Simulation summary

GGA-PBEsol predicts that Co2RhLa [R-3m, #166] (remark: without LO-TO splitting) has a highest Γ-point phonon frequency of 244 cm⁻¹.
r²SCAN gives Cu2CaSiS4 [I-42m, #121] (remark: without LO-TO splitting) a highest Γ-point phonon frequency of 515 cm⁻¹.
r²SCAN predicts that Cr3Ta4 [P6/mmm, #191] (uniaxially strained by +1.2% along [0001]) (remark: without LO-TO splitting) has a highest Γ-point phonon frequency of 306 cm⁻¹.
GGA-PBEsol gives TlRb2SbO4 [Imm2, #44] (remark: without LO-TO splitting) a highest Γ-point phonon frequency of 718 cm⁻¹.